Simulation summary

Calculations on In₂Br₅Cl (space group P1) with r²SCAN+D3(BJ) yield a max. Γ phonon freq. (computed cell) of 249.4 cm⁻¹ and a ΔE_mix vs. C2/m InCl₃ and C2/m InBr₃ of 1.534 meV atom⁻¹. With r²SCAN+rVV10, we obtain for PtAu2 (space group P-3m1) a calculated bandgap of 0.0 eV. With DFT (PBEsol), we obtain for Y₆Pd₂LiHg₃ (space group I4mm) an electronic density of states near the Fermi level (within about 0.4 eV) of 0.772 states/eV per atom, a G_VRH of 29.37 GPa, a Hill Young's modulus EH of 77.69 GPa, a second-order elastic constant C11 of 120.2 GPa, a second-order elastic constant C12 of 43.63 GPa and a second-order elastic constant C13 of 57.83 GPa. Calculations on LaYNi₄In₂ (space group P6̄m2) with DFT (r2SCAN) yield a ΔHf of -0.4 eV per atom. Calculations on VMnAl₂ (space group F4̄3m) (uniaxial [110] strain of -2%) with DFT (r2SCAN) yield a V/N of 13 Å^3/atom. With DFT-LDA, we obtain for Sn2BiSbSe5 (space group Cm) (remark: doubtful: it includes the strain energy of another functional's geometry) a ΔHf of -0.3 eV per atom. With DFT (r2SCAN), we obtain for WCu₄Al (space group Cmmm) a calculated bandgap of 0.0 eV. With optB88-vdW, we obtain for BaSrAsBr (space group R3m) a calculated bandgap of 1.3 eV. With DFT-LDA, we obtain for Zn₂CoSn (space group P6₃/mmc) an electronic density of states near the Fermi level (within about 0.2 eV) of 0.369 states/eV per atom. Calculations on Y₃Ru₂Cu (space group P4/mmm) with DFT (PBEsol) yield a bulk modulus B0 of 101 GPa. Calculations on PbCd₂S₃ (space group Imm2) with PET-OMAD-S (machine-learned potential) yield a V/N of 28 Å^3/atom. Calculations on Sr₂YS₃ (space group P3̄m1) with DFT (PBEsol) yield an electronic density of states near the Fermi level (within about 0.2 eV) of 0.236 states/eV per atom, a G_VRH of 43.34 GPa, a Hill Young's modulus EH of 107.2 GPa, a second-order elastic constant C11 of 121.2 GPa, a second-order elastic constant C12 of 33.30 GPa and a second-order elastic constant C13 of 46.82 GPa. Calculations on ZrTiPd (space group P4/nmm) (-0.8% biaxial strain in the (001) plane) with EAM (force field) (remark: doubtful: it relaxed to a cell whose proportions differ from the given one's by over 8%; without LO-TO splitting) yield a highest optical phonon frequency at Γ of 236 cm⁻¹. With DFT (PBEsol), we obtain for NaNbS₂ (space group P6₃/mmc) a calculated smallest direct gap of 1.398 eV. Calculations on ScTiCu (space group P4/nmm) with DFT (r2SCAN) yield an a-axis lattice constant of 3.085 angstrom, a unit-cell parameter c of 10.94 angstrom, a ρ of 4.987 g/cc and a mean NN distance of 2.704 angstrom. Calculations on MgYAuGa (space group F4̄3m) with PET-MAD-S 1.6 (machine-learned potential) yield a speed of sound (longitudinal, polycrystalline) of 3.434 km/s, a S-wave velocity of the polycrystalline material of 1.420 km/s and a Debye temperature (elastic) of 174.8 K. With AK13, we obtain for PbZnSeTe (space group Cc) an average high-frequency dielectric constant of 9.986 and a n_avg (long-wavelength limit, mean over directions) of 3.160. Calculations on ZnSb₂Se (space group R3m) (lattice fixed to that of ZnSb₂Te) with r²SCAN+D3(BJ) yield a mean NN distance of 2.688 angstrom and a ⟨dNN⟩ (Se site, 3-fold coordination) of 2.498 angstrom. With DFT-LDA, we obtain for hexagonal Pd2Ge (space group P-62m) an electronic density of states near the Fermi level (within about 0.2 eV) of 0.252 states/eV per atom. Calculations on MgSiO3 (space group R32) (at 6 GPa) with DD-RSH-CAM yield a calculated bandgap of 9.7 eV. As measured, MgSiO3 (enstatite, Pbca) at ambient pressure has a band gap of 8.8 eV (300 K, normal-incidence specular reflectance). Calculations on Al₄PAs₂Sb (space group R3m) with DFT (PBEsol) yield a wavenumber of the lowest-lying optical phonon at the Brillouin zone centre (negative if imaginary) of 47.02 cm⁻¹. Calculations on InGa3AlAs5 (space group R3m) with DFT (r2SCAN) yield a directional harmonic mean hole mass ⟨1/mh*⟩⁻¹ of 0.150 m_0. Calculations on Ag2Al2SSe3 (space group C2) (+2.4% uniaxial strain along [100]) with DFT (PBEsol) yield a wavenumber of the lowest-lying optical phonon at the Brillouin zone centre (negative if imaginary) of 26.27 cm⁻¹. Calculations on Ti₂Sn₃S₇Se₃ (space group P3m1) (+1.5% strain along [112̄0], no Poisson relaxation) with revPBE0 (remark: doubtful: the cells may differ in a second way, such as a distortion that only some of them made, so their differences needn't come from the stated change) yield a calculated smallest direct gap of 1.696 eV. Calculations on CaLa₂Se₄ (space group Fd3̄m) with PET-MAD-S 1.6 (machine-learned potential) yield a V/N of 34 Å^3/atom. Calculations on HgZnTe₂ (space group I4̄2d) (P = 1.5 GPa) with HISS yield a calculated smallest direct gap of 1.479 eV. Calculations on Cd₂Si₂AsSb₃ (space group C2) with TASK yield a directional harmonic mean hole mass ⟨1/mh*⟩⁻¹ of 0.139 m_0. Calculations on Zr₈AgAuIn₂ (space group C2/m) with DFT (r2SCAN) yield a ρ of 8.072 g/cc, a mean NN distance of 3.071 angstrom, an a-axis lattice constant of 8.696 angstrom, a b lattice parameter of 8.717 angstrom, a unit-cell parameter c of 7.198 angstrom and a β angle of the conventional unit cell of 107.6 °. Calculations on lithium zirconate (Li₂ZrO₃) (space group Cmmm) with DFT (r2SCAN) (remark: without LO-TO splitting) yield a highest optical phonon frequency at Γ of 643 cm⁻¹. With DFT (r2SCAN), we obtain for Cd7SeTe6 (space group R3m) (remark: without LO-TO splitting) a highest optical phonon frequency at Γ of 184 cm⁻¹. With vdW-DF-cx, we obtain for ZrRuAl2 (space group F-43m) a calculated smallest direct gap of 0.307 eV. With hybrid DFT (HSE06), we obtain for MgGa₂SiN₄ (space group I4̄2m) a calculated bandgap of 4.2 eV.